Crystal & Space group & System & Functional & Resistivity ρ at 300 K [μΩ-cm] \\
\hline
Mg2Rh & C2/c & - & r²SCAN & 14.2 \\
cubic Cu$_{2}$AgTa & #225 & - & PBEsol & 28.5 \\
orthorhombic MoNb & #38 & - & r²SCAN & 6.2 \\
rhombohedral Nb$_{3}$Ti$_{2}$ & #166 & lattice parameters set to Ti$_{2}$W$_{3}$ values & PBEsol & 47.3 \\